low-density amorphous InGaZnO<sub>4</sub> (5.53 g/cm³), Ga atom (bonded to 4 O; 3.02 Å from the defect) at interstitial H (charge +1; as a hydroxyl; nearest metals In at 2.6 Å, In at 2.6 Å, Zn at 2.8 Å, Ga at 3.0 Å and Ga at 3.0 Å) / HSE06 on r²SCAN geometries (remark: such values missed their lab check; a learned potential made the glass) / quadrupole coupling C_Q of ⁷¹Ga: 19.6 MHz